DFT results

Formula  Symmetry  experimental value  Theory  Result
ZnGaTiN₃  #9  -  DFT-r2SCAN  density 5.28 g cm⁻³; energy relative to competing phases 30 meV/atom; cohesive energy of the solid 4.79 eV/atom
CaBe₂N₂  #140  -  DFT-PBEsol  density 2.77 g cm⁻³; energy relative to competing phases -75 meV/atom
CaSb  P63/mmc  -  DFT-r2SCAN  density 4.16 g cm⁻³; cohesive energy of the solid 3.42 eV/atom; N(E_F) 0.007 per eV per atom
Ti₉Zn₃Ga₂C₄  #187  -  DFT-r2SCAN  density 5.36 g cm⁻³; energy relative to competing phases 86 meV/atom; cohesive energy of the solid 5.23 eV/atom; N(E_F) 0.44 per eV per atom
Zr₃P  #62  -  DFT-r2SCAN  density 6.35 g cm⁻³; energy relative to competing phases 19 meV/atom; cohesive energy of the solid 6.04 eV/atom; N(E_F) 0.81 per eV per atom
TeO₃  #155  TeO3 (R-3c): density = 5.07 g/cm³  r2SCAN+rVV10  density 6.61 g cm⁻³; energy relative to competing phases 38 meV/atom; cohesive energy of the solid 3.74 eV/atom
BeZnGa₄SnGeP₈  #113  -  DFT-r2SCAN  density 4.10 g cm⁻³; energy relative to competing phases 8 meV/atom; cohesive energy of the solid 3.59 eV/atom
ZnIn₂SnP₄  #121  -  DFT-r2SCAN  density 4.62 g cm⁻³; energy relative to competing phases 7 meV/atom; cohesive energy of the solid 3.20 eV/atom
Zr₂Ta₂GeB₆  #187  -  DFT-r2SCAN  density 9.24 g cm⁻³; cohesive energy of the solid 7.04 eV/atom; N(E_F) 0.288 per eV per atom
Zr₃ZnO  #221  -  DFT-r2SCAN  density 6.85 g cm⁻³; cohesive energy of the solid 5.45 eV/atom; N(E_F) 0.881 per eV per atom
YNi₂Si₂  #139  -  DFT-r2SCAN  density 5.89 g cm⁻³; energy relative to competing phases -60 meV/atom; cohesive energy of the solid 5.43 eV/atom; N(E_F) 0.60 per eV per atom
ordered Hf₁.₅Zr₁.₅Os  #123  -  DFT-r2SCAN  density 12.35 g cm⁻³; energy relative to competing phases 44 meV/atom; cohesive energy of the solid 6.90 eV/atom; N(E_F) 0.68 per eV per atom